ωB97X-D3(BJ) predicts that gaseous NbF4(OtBu) (name: (tert-butoxo)tetrafluoroniobium) has a Hirshfeld charge on the Nb atom of 1.07 e, a least positive Hirshfeld charge on one F atom of -0.28 e, a most positive Hirshfeld charge on one F atom of -0.26 e and a Hirshfeld charge on the tert-butoxo ligand of 0.00 e.